* In$_{4}$Ni$_{3}$Rb (R$\bar{3}$m): r²SCAN+rVV10 shear modulus 25 GPa, Young's modulus 61 GPa
* Al$_{5}$Co$_{4}$Mn (P4/mmm): r2SCAN density 6.02 g/cm³, energy above competing phases 10 meV/atom, cohesive energy 4.49 eV/atom, states at Fermi level 0.30 per eV per atom